Calculated properties

Q: What does HSE12 give for CdHgMgO<sub>3</sub> in Cc, No. 9 (remark: doubtful: it includes the strain energy of another functional's geometry)?
A: The enthalpy of mixing ΔH<sub>mix</sub> from the Cmc21 end members Hg<sub>2</sub>MgO<sub>3</sub> and Cd<sub>2</sub>MgO<sub>3</sub> is -2.595 meV atom⁻¹.

Task: estimate the MS0 result for CdHg<sub>3</sub>Mg<sub>2</sub>O<sub>6</sub> in P1, No. 1 (remark: doubtful: it includes the strain energy of another functional's geometry).
Answer: enthalpy of mixing ΔH<sub>mix</sub> from the Cmc21 end members Hg<sub>2</sub>MgO<sub>3</sub> and Cd<sub>2</sub>MgO<sub>3</sub> -2.135 meV atom⁻¹